a CoAu3Cu2Sn6(100) slab (C2/m, #12) (13.0 Å thick layer) was studied in PBEsol, where its calculated band gap equals 0.00 eV.
Within HSE06, Sr2Cu (I4/mmm, #139) is found to have a calculated band gap of 0.00 eV.
a ScTiIr(10-10) slab (P-62m, #189) (9.4 Å thick layer) was studied in r²SCAN, where its calculated band gap equals 0.00 eV.
Within HISS+SOC, the (110) surface of Fr2ScAgCl6 (Fm-3m) (7.3 Å film) is found to have a calculated band gap of 5.42 eV.